DFT-HSE06 predicts that a pair made of W replacing Hf and H in an interstitial position (W_{Hf}–H_{i}) in ordered Hf0.5Zr0.5O2 (Pc) (N↑ − N↓ equivalent to 2 μB at q = +1 and 1 μB at q = 0, higher-lying local minimum at q = +1) (remark: a lower electronic state was found; from an extrapolated curve; such values missed their lab check) has a Franck–Condon energy EFC in final charge state 0, from the ground-state geometry of initial charge state +1 of 2.18 eV.